First-principles data

Within r2SCAN+rVV10//rev-vdW-DF2, HCOO overlayer on Mo(110) (slab cell with a surface area of 1.12 nm²) is found to have an average formation energy per adsorbate at a coverage of 0.9 nm⁻², relative to gas-phase H2O, CH4 and H2 of -0.10 eV, an average formation energy per adsorbate at a coverage of 2.7 nm⁻², relative to gas-phase H2O, CH4 and H2 of -0.15 eV, an average formation energy per adsorbate at a coverage of 3.6 nm⁻², relative to gas-phase H2O, CH4 and H2 of -0.17 eV, an average formation energy per adsorbate at a coverage of 7.1 nm⁻², relative to gas-phase H2O, CH4 and H2 of -0.06 eV, an average formation energy per adsorbate at a coverage of 8.0 nm⁻², relative to gas-phase H2O, CH4 and H2 of 0.26 eV and an average formation energy per adsorbate at a coverage of 10.7 nm⁻², relative to gas-phase H2O, CH4 and H2 of 0.98 eV.